Computed values

r2SCAN+rVV10//rev-vdW-DF2 run on adlayer of (CH3)3CN on the Al-terminated (110) surface of Al3Ta, in-plane cell area 1.86 nm² (remark: not checked against measurements) finished: coverage-dependent average formation energy per adsorbate, θ = 4.3 nm⁻², relative to CH4, NH3 and H2 in the gas phase = 2.60 eV
r2SCAN+rVV10//rev-vdW-DF2 run on reaction cyclo[CH2CH2CH2CHCH2CH2CHCH]* → cod* + H* on Si-terminated PtSi(011) (axes b < a < c), cod: 1,5-cyclooctadiene (remark: the same calculation in rev-vdW-DF2 missed its lab check) finished: transition-state energy relative to the adsorbed reactant = 1.95 eV